Compound & Space group & Case & Functional & Remark & Result \\
\hline
VTiGe4(110) & F222, No. 22 & 6.4 Å thin film & r²SCAN & - & electronic density of states near the Fermi level (within about 0.2 eV) 0.538 states/eV per atom \\
MoTiN2(11-20) & P-6m2, No. 187 & 8.5 Å thin film & PBE & doubtful: it includes the strain energy of another functional's geometry & surface energy γ 2.63 J m-2 \\
BiSbSeTe2 & P2/m, No. 10 & ultrathin sheet, N = 2 layers & PBE+D3(BJ) & - & mean distance to the closest neighbouring atom 2.996 Å; thickness excluding van der Waals radii 17.09 Å; avg. interlayer spacing 9.897 Å \\
BiInS3 & Cm & - & r2SCAN+D3(BJ) & - & mean atomic volume 24.4 Å³ per atom \\
Pd3Al2(110) & I4/mmm, No. 139 & 6.5 Å thin film & r²SCAN & - & E_vac − EF 4.81 eV \\
LaYAg2W4O16 & C2 & - & PBEsol & - & average distance d_avg from La to the 8 nearest atoms 2.462 Å; average distance d_avg from Y to the 8 nearest atoms 2.383 Å \\
ordered Ta0.5Nb0.5P & Pc, No. 7 & - & LAK & - & mean atomic volume 16.2 Å³ per atom \\
CdZnAl2Ga2O8 & C2/m & - & r²SCAN & doubtful: it includes the strain energy of another functional's geometry & excess enthalpy over a mechanical mixture of C2/m CdZnGa4O8 and C2/m CdZnAl4O8 1.868 meV per atom \\